Calculated properties

## O at the Σ3 (112)[1-10] symmetric tilt grain boundary in bcc Mo, one solute atom per 0.73 nm²
r2SCAN results
remark: not checked against measurements
free-surface segregation energy from an interstitial site in bulk Mo (negative if bound) (solute left where the cleavage finds it): -4.09 eV

## B at the Mo(110)/TiN(001) coincidence interface, one impurity atom per 0.84 nm², near-coincidence match of 12:10 surface cells, in-plane rotation 26.2°, misfit accommodated by straining TiN -1.9% and -4.1%
r2SCAN results
remark: not checked against measurements; an idealized interface, with no sites tried inside the TiN; the fracture surfaces are metastable
free-surface segregation energy from an interstitial site in bulk Mo (negative if bound) (solute on the Mo fracture surface): -2.95 eV

## carbon segregated at the Mo(110)∥Ti(0001) coincidence interface, 1 solute per 1.05 nm², 15:14 surface unit cell match, twist angle 0.4°, Ti strain 1.4% and -0.6%
r2SCAN results
remark: not checked against measurements; an idealized interface, with no sites tried inside the Ti; the partner has distorted; the host has moments that may be an artifact
free-surface segregation energy from an interstitial site in bulk Mo (negative if bound) (solute on the Mo fracture surface): -1.57 eV

## H segregant at the Ta-terminated Mo(110)/WC-type TaN(0001) coincidence interface, one impurity atom per 1.05 nm², near-coincidence match of 15:14 surface cells, in-plane rotation 0.4°, misfit accommodated by straining TaN 1.4% and -0.7%
r2SCAN results
remark: not checked against measurements; an idealized interface, with no sites tried inside the TaN; the host has moments that may be an artifact
free-surface segregation energy from an interstitial site in bulk Mo (negative if bound) (solute on the TaN fracture surface): -2.08 eV